HfO2 (Pca21), Si–vacancy defect pair (Si_Hf–V_O), charge -3, spin 1/2, on the O site with 3 Hf at a mean 2.10 Å, about C1 symmetry, nucleus: Hf with 6 O at 2.08 to 2.76 Å and 1 Si at 2.59 Å, 2.59 Å from the atom with the most spin by r2SCAN on HSE06 geometries (remark: the electron may be partly the host's own) => spin-up minus spin-down electron count in the atom's Voronoi cell 0.205 electrons